Q: What does r2SCAN+U give for VO (Cmcm)?
A: The formation energy is -2.1 eV/atom.
Experimentally, VO (face-centred cubic, Fm-3m) has a formation enthalpy of -2.238 eV/atom (298 K).

Q: What does hybrid DFT (HSE06) give for Lu2GeMoO8 (I-4)?
A: The calculated least direct gap is 3.93 eV.

Task: estimate the hybrid DFT (HSE06) result for BaBr4Ra (P2_1/m, No. 11).
Answer: calculated least direct gap 5.46 eV

Q: What does DFT (r2SCAN) give for CdEr2Ge2 (P4/mbm, No. 127)?
A: The density is 9.12 g/cm³, the energy above competing phases is -27 meV/atom and the states at Fermi level is 0.27 per eV per atom.